DFT results

- pair of neutral Ge and Hg atoms in vacuum, lowest-energy state found, classical scattering from the repulsive branch, as a function of c.m. collision energy: scalar-relativistic CCSD(T) (remark: not checked against measurements) momentum-transfer cross section (at 100 eV) 4.85 Å², momentum-transfer cross section (at 300 eV) 3.18 Å²
- pair of neutral B and W atoms in vacuum, lowest-energy state found, classical scattering from the repulsive branch, as a function of c.m. collision energy: scalar-relativistic MP2 (remark: not checked against measurements) momentum-transfer cross section (at 100 eV) 2.50 Å², momentum-transfer cross section (at 300 eV) 1.47 Å², momentum-transfer cross section (at 1000 eV) 0.709 Å², momentum-transfer cross section (at 3000 eV) 0.324 Å²